Simulation summary

Task: estimate the DFT (r2SCAN) result for an O atom (bonded to 4 In; 3.03 Å from the defect) at interstitial H (charge +1; as a hydroxyl; nearest metals In at 2.6 Å, In at 2.6 Å, In at 2.6 Å, In at 2.8 Å and In at 3.4 Å) in amorphous InZnO_x (In/Zn = 5/1) (remark: not checked against measurements; a learned potential made the glass; without the cell's charged background, about 0.2 eV higher per unit of positive charge; with the core hole its sign may differ).
Answer: O 1s binding energy shift in the initial-state approximation, relative to the O mean in the pristine film -0.03 eV and change in the atom's initial-state O 1s binding energy on introducing the defect -0.03 eV

Task: estimate the DFT (LDA) result for a Janus monolayer of TaOBrI (NbOI2-type) with Br facing up and I facing down (relaxed from a polar initial structure) (remark: not checked against measurements; it has no polar well).
Answer: energy of the valence band top measured from the vacuum level above -5.620 eV and E_CBM w.r.t. the vacuum above the top surface -4.786 eV

Task: estimate the hybrid DFT (HSE06) result for interstitial Cl in amorphous In-Ga-Zn oxide (In:Ga:Zn = 3:2:1) (remark: a learned potential made the glass; not checked against measurements; a lower hop is often missed; one hop doesn't show how mobile it is).
Answer: σ(E_m,min) over sites, Cl single hop, q = -1 0.60 eV

Q: What does r2SCAN+rVV10 give for a loss peak (mostly the O-H stretch of OH bonded to Si; the lower in wavenumber of 2 such) in the infrared difference spectrum (after less before, reacting groups only, field normal to the surface, 20 cm-1 line width) of the step O-H* + Si(nPr)(OMe)3 → O-Si(OMe)3* + C3H8 on SiO2 (amorphous, surface OH: 4.1 nm⁻²) (supercell cross-section 1.5 nm²) (remark: such values missed their lab check in r2SCAN+rVV10; one small patch, and a learned potential made the glass; the product may have lower forms)?
A: The harmonic frequency is 3833 1/cm.

Task: estimate the hybrid DFT (HSE06) result for substitutional W on the Al site in InAl3P4 (P-43m, No. 215) (ordered alloy).
Answer: d_min(W–P), q = -1 2.43 angstrom and displacement of W from the lattice site in charge state -1 0.01 angstrom

Q: What does DFT (r2SCAN) give for V_N near the interfaces of SiO2 on polar-terminated GaN (0.7 Å into the GaN from interface 2, the N face, (000-1), of GaN against SiO2, at a site bonded to 3 Ga + 1 Si, Fermi level at the VBM of GaN, against N2 molecules) (remark: one site in one model; not checked against measurements)?
A: The formation energy of the defect with charge q = 0 is 4.43 eV and the formation energy of the defect with charge q = -1 is 6.75 eV.

Q: What does LAK on r2SCAN geometries give for an In atom (neighbours O at 2.08, 2.11, 2.17, 2.25 and 2.35 Å; H at 1.81 Å; nearest metal Zn at 3.03 Å; 1.81 Å from the defect) at interstitial H (charge -1; as H on metal; nearest metals In at 1.8 Å, In at 1.8 Å, In at 3.2 Å, In at 3.5 Å and In at 3.6 Å) in amorphous InZnO_x (In/Zn = 2/1) (remark: such values missed their lab check, which had only other elements; a learned potential made the glass; usually not the lowest form at this charge; includes a lasting rearrangement of the glass; the sign means little, as η is near 1)?
A: The ¹¹⁵In C_Q is 161 MHz and the η_Q is 0.94.

Task: estimate the HSE06 on r2SCAN geometries result for an In atom (neighbours O at 2.06, 2.08, 2.12, 2.16 and 2.24 Å; nearest metal Ga at 3.13 Å; 4.81 Å from the defect) at an O vacancy holding one H (charge 0; as H on metal; the missing O was bonded to 1 In, 1 Ga and 2 Zn; nearest metals Ga at 2.0 Å, In at 2.1 Å, Zn at 2.1 Å, Ga at 2.9 Å and Zn at 3.3 Å) in amorphous InGaZnO4 generated with a cooling rate of 3 K/ps (remark: not checked against measurements; a learned potential made the glass; this method's Ga and In couplings were 30 to 70% too small in two measured radicals; the isotropic part lacks core polarization; this form is never the stable one in HSE06).
Answer: A_iso(¹¹⁵In) 33.9 MHz, ¹¹⁵In hyperfine interaction along the principal axis of weakest coupling 32.1 MHz, ¹¹⁵In A-tensor principal value (middle by absolute value) 32.3 MHz and principal hyperfine parameter A_ii of ¹¹⁵In (largest in magnitude) 37.2 MHz